## near-interface O interstitial in Si₂N₂O/Si(001), 0.3 Å into the Si from interface 2, bonded to 2 Si at charge 0, bonded to 2 Si at charge -2
hybrid DFT (HSE06) results
remark: one site in one model; one charge is only metastable; its rebonding leaves an atom further out short of a bond; the defect moves or rebonds away from this site; this method missed its lab check; includes rebonding
offset ΔQ of the potential energy minima in the configuration coordinate diagram, 0/-1: 21.7 amu^½ Å

## t-HfO₂ (P42/nmc) doped with N and H at 3.12% and 3.12% of the anion positions, respectively, stress-free, Hf32O60N2H2 cell
r2SCAN+rVV10 results
average Bader charge of Hf: 2.72 e
average Bader charge of O: -1.37 e
average Bader charge of H: -0.62 e
average Bader charge of N: -1.77 e

## bare Ru(0001) substrate, ordered monolayer of the carboxylic acid C12H25NO2 (R-COOH → RCOO* + ½ H2, R = 11-aminoundecyl), 4.54 molecules per nm², 2 per cell
BEEF-vdW on rev-vdW-DF2 geometries results
remark: this kind of calculation missed its lab check; such changes were mostly too negative
work function change upon coating: -2.23 eV

## amorphous In-Zn oxide (In:Zn = 1:1), In atom (bonded to 6 O at 2.07 to 2.31 Å), defect-free, quenched sample 6
LAK on r2SCAN geometries results
remark: such values missed their lab check, which had only other elements; a learned potential made the glass
C_Q(¹¹⁵In): -213 MHz

## SiH₃SiHSiH₃(a) → SiH₃SiH(a) + SiH₃(a) at the Si-terminated Mo₅Si₃(110) surface
harmonic transition-state theory on RPBE//rev-vdW-DF2 results
log10(k_f/s⁻¹) at 200 °C: 7.8
log10(k_f/s⁻¹) at 300 °C: 8.7
log10(k_f/s⁻¹) at 400 °C: 9.3
log10(k_rev/s⁻¹) at 300 °C, per site at unit coverages: 2.4

## entrance-channel complex of gas-phase protonolysis, MoOCl₄ + CH₃C(O)OH → MoO(CH₃C(O)O)Cl₃ + HCl, singlet
ωB97X-D3(BJ) results
Mo–Cl distance (bond broken in the reaction): 2.37 Å
molybdenum-chlorine bond order from Mayer analysis for the bond that the reaction breaks: 0.90
H–O distance (bond broken in the reaction): 0.99 Å
hydrogen-oxygen bond order from Mayer analysis for the bond that the reaction breaks: 0.89
Mo–O separation for the bond created by the reaction: 2.35 Å
Mayer bond order (MBO) of the Mo–O bond created during the reaction: 0.24

## antipolar orthorhombic (Pbca) ZrO2 with Sn on 6.25% of the cation sites, clamped to the polar phase's (001) plane at +2% biaxial strain, in its own lowest orientation, one quasi-random Zr30Sn2O64 cell
r2SCAN+rVV10 results
volume per cation site: 34.32 Å³
σ_∥ (mean in-plane stress, tensile positive): 7.7 GPa

## SiH2I adsorbed on Ni/Si-terminated NiSi(111) precovered with 1.3 iPr-amd per nm², 1.54 nm² cell, iPr-amd: N,N'-diisopropylacetamidinate
rev-vdW-DF2 results
remark: this method missed its lab check on clean surfaces
ΔE_f (vs. SiH₄(g), HI(g), H₂(g)): -1.62 eV

## arsenic-doped 2H-MoS₂ (P63/mmc) at a doping level of 5.8×10²⁰ atoms/cm³ (1.56% S-site substitution), bulk layered crystal, periodic array of neutral dopants, at the undoped r2SCAN+rVV10 lattice, no spin-orbit coupling
TASK on r2SCAN+rVV10 geometries results
remark: not checked against measurements
Fermi level depth below the valence band maximum (undoped host, rigid-band approximation, same hole concentration): 0.335 eV
density of states at the Fermi energy for a rigid-band model of the pristine host with equal hole density: 2.8e+21 per eV per cm³

## α-cristobalite SiO₂(101) surface with 4.9 single silanol groups per nm², O atom (in C5H5MgO3; bonded to 2 O) of the adsorbed product of the step O-Mg(C5H5)* + O3 → O-Mg(C5H5O3)* (earlier: MgCp2 binds at O-H and loses Cp as CpH), coverage 0.61 per nm²
r2SCAN ΔSCF on r2SCAN+rVV10 geometries results
remark: its lab check passed, but had no case like this; the product may have lower forms; less sure, as electrons probably drifted into a level that the hole pulls down
O 1s binding energy (referenced to the vacuum level of the adsorbate-free surface, calibrated to one measured line): 539.33 eV
O 1s BE shift from the substrate signal: 1.35 eV
core-hole screening contribution to the O 1s BE shift relative to the substrate signal: -0.86 eV

## amorphous Ta3N5, reaction Ta-N + HBr → Ta-Br + H-N of one molecule with one Ta-N bond, at one 2.12 Å bond picked as typical, with the attacked Ta bonded to 6 N, and the leaving N to 4 Ta at angles of 88°, 99° and 171° to the bond, at the transition state
r2SCAN+rVV10 results
remark: a learned potential made the glass; other bonds change too; leaves out any barrier to the bond's final parting
ν_imag (rest of the glass frozen): 811 1/cm
Ta(attacked)–N(leaving) distance: 2.26 Å
internuclear distance r between the attacked tantalum and the bromine of the attacking molecule: 2.53 Å
distance of the transferred hydrogen atom from the molecule's bromine atom: 1.52 Å
distance between the leaving-group nitrogen and the transferring hydrogen: 1.70 Å

## amorphous InGaZnO4 of low density (4.75 g/cm³), O atom (neighbours In at 2.01 Å (which has 5 O), In at 2.09 Å (6 O), In at 2.11 Å (6 O)), defect-free, quenched sample 6, 1 eV broadening, energy scale calibrated to ZnO's measured peak
LAK with a full core hole on r2SCAN geometries results
remark: not checked against measurements; a learned potential made the glass
oxygen K-edge photoabsorption cross section at peak 1 of 2: 1.09 Mb
O K-edge XAS peak cross-section (peak 2 of 2): 0.60 Mb

## baddeleyite-type HfO₂, Sr-Li pair (Sr_Hf–Liᵢ), charge 0, spin 1/2, about C1 symmetry, nucleus: O with 1 Li at 2.01 Å, 2 Hf at 2.02 to 2.10 Å, 1 O at 2.11 Å and 1 Sr at 2.46 Å, 2.11 Å from the atom with the most spin
hybrid DFT (HSE06) results
remark: this charge is never the stable one
¹⁷O principal hyperfine coupling constant (smallest in magnitude): 12.1 MHz
principal component of A(¹⁷O) with the second-largest magnitude: 13.7 MHz
¹⁷O A-tensor eigenvalue of largest magnitude: -202 MHz
core-polarisation term of the isotropic ¹⁷O HFCC: 61.3 MHz

## monolayer of TiOF₂ isostructural with NbOI₂, relaxed from a polar start
r2SCAN+rVV10 results
remark: the polar form is unstable; another form is lower than the polar one
lattice vector length along the metal-oxygen chain axis: 3.734 Å
periodicity along the halogen-bridged axis: 6.092 Å
metal pairing distortion, long minus short metal–metal distance across the halide bridges: 0.000 Å

## Rh [Fm-3m, no. 225], decohesion at a (111) layer of silver atoms substituting for rhodium, 4.0 Ag per nm² or 1 per 4 primitive cells of the plane, neutral cell, cut between atomic planes 2.19 Å apart, with Ag in the crystal before cleaving
DFT (r2SCAN) results
remark: r2SCAN probably overstates the clean faces' magnetism
net Bader charge of silver: 0.10 e
shortest Ag-Rh interatomic distance: 2.687 Å
out-of-plane expansion at the sheet: 0.08 Å

## a-Ga-Zn-O (cation ratio Ga:Zn = 5:1), Ga atom (bonded to 4 O; 2.50 Å from the defect) at interstitial H (charge +1; as a hydroxyl; nearest metals Ga at 2.3 Å, Ga at 2.3 Å, Ga at 2.5 Å, Ga at 3.3 Å and Ga at 3.3 Å)
LAK on r2SCAN geometries results
remark: such values missed their lab check; a learned potential made the glass
⁷¹Ga C_Q: 16.8 MHz